Formula	Case	Theory	Remark	Result
Ge at the bcc Mo Σ19 (116)[11̄0] symmetric tilt boundary	solute swapped for a Mo atom 1.9 Å from the plane of the boundary, one per 0.61 nm² of boundary area	r2SCAN	this method missed its lab check	segregation energy from a substitutional site in bulk Mo (negative if bound) -0.56 eV
amorphous In-Ga-O with In:Ga = 2:1	O atom (bonded to 2 In and 1 Ga; 3.67 Å from the defect) at an O vacancy (charge +2; the missing O was bonded to 2 In and 2 Ga; nearest metals In at 2.1 Å, Ga at 2.2 Å, In at 2.2 Å, Ga at 2.5 Å and Ga at 3.7 Å)	r2SCAN	not checked against measurements; a learned potential made the glass; without the cell's charged background, about 0.2 eV higher per unit of positive charge; with the core hole its sign may differ	initial-state O 1s binding-energy shift (relative to its element's mean in the defect-free film) -0.09 eV; initial-state O 1s binding-energy shift (relative to the same atom without the defect) 0.16 eV
gaseous dmamp	name: 1-dimethylamino-2-methyl-2-propoxyl radical	G0W0@ωB97X-D3(BJ)//ωB97X-D3(BJ)	not checked against measurements	binding energy of occupied level 7 (counted from the highest, with levels of like energy grouped) 12.7 eV; binding energy of occupied level 8 (counted from the highest, with levels of like energy grouped) 12.8 eV; binding energy of occupied level 9 (counted from the highest, with levels of like energy grouped) 12.9 eV; binding energy of occupied level 10 (counted from the highest, with levels of like energy grouped) 13.1 eV; binding energy of occupied level 11 (counted from the highest, with levels of like energy grouped) 13.3 eV; binding energy of occupied level 12 (counted from the highest, with levels of like energy grouped) 13.7 eV
oxygen-vacancy–chlorine complex near the interface of an amorphous Al₂O₃ film on amorphous SiO₂	1.2 Å into the a-Al₂O₃ from interface 1	HSE06	one site in one model	net spin moment (charge state -1) 0.00 μB; length of the Cl atom's shortest bond, to Al (charge state -1) 2.243 Å; intrinsic atomic orbital (IAO) charge of the Cl atom (charge state -1) -0.19 e
amorphous In-Ga-Zn oxide (In:Ga:Zn = 2:1:2)	O atom (bonded to 1 In, 1 Ga and 2 Zn at 1.98 to 2.13 Å), defect-free, quenched sample 6	r2SCAN	such values missed their lab check; a learned potential made the glass	quadrupole coupling C_Q of ¹⁷O -2.35 MHz; field-gradient asymmetry η 0.67
amorphous Ga-Zn-O with Ga:Zn = 1:5	O atom (bonded to 4 Zn; 2.92 Å from the defect) at interstitial H (charge -1; as H on metal; nearest metals Zn at 1.7 Å, Zn at 2.0 Å, Zn at 2.4 Å, Zn at 2.5 Å and Zn at 2.9 Å)	LAK on r2SCAN geometries	such values missed their lab check; a learned potential made the glass; usually not the lowest form at this charge; the sign means little, as η is near 1	quadrupole coupling C_Q of ¹⁷O 2.18 MHz
Zn and Sn co-doped wurtzite AlN (12.5% and 12.5% of cation sites, respectively)	zero stress, one Al₃₆Zn₆Sn₆N₄₈ SQS supercell, best unconstrained minimum-energy path found for switching 48 f.u.	PBEsol	not checked against measurements	switching barrier 84.3 meV per formula unit
uncovered MgO(100) substrate	one impact of a neutral 15 eV Ar atom, incident along the normal, aimed at a point 0.1 Å from the middle of the widest gap between the top atoms, on a line that passes 1.40 Å from O at the top and 1.45 Å from Mg at the top, slab at 0 K, depths below the host's highest atom, negative above it	r2SCAN molecular dynamics	the total energy wasn't well conserved; one trajectory, not a mean	gain in potential energy (at 206.1 fs) 4.77 eV